Cr(III)-doped Cs2LiInF6 pressurized to 1.5 GPa by VASP and PySCF (embedded CASSCF) => ⁴A_2 → ²E transition energy 2.442 eV, Stokes shift of the ⁴T_2 emission 0.364 eV, emission transition energy 1.379 eV